DFT results

Crystal & Theory & Remark & Result \\
\hline
O-terminated diamond(100) with a ZrPd$_{3}$ overlayer & r2SCAN with HSE06 band edges & this method failed its lab check & electron Schottky barrier 3.27 eV; hole Schottky barrier 2.03 eV \\
TaB$_{2}$(10$\bar{1}$2) contact on In$_{4}$Sn$_{3}$O$_{12}$(01$\bar{1}$) & r2SCAN+rVV10 with HSE06 band edges & this method failed a lab check: a barrier's change between two metals on one substrate & electron Schottky barrier -0.63 eV; hole Schottky barrier 3.41 eV \\
NiAl(110)/MgO(001) stack & r2SCAN+rVV10 with HSE06 band edges & - & electron Schottky barrier 3.53 eV \\
AlGaN$_{2}$(10$\bar{1}$0) with a Pt$_{2}$Si overlayer & r2SCAN with HSE06 band edges & this method failed its lab check & electron Schottky barrier 1.12 eV; hole Schottky barrier 3.06 eV \\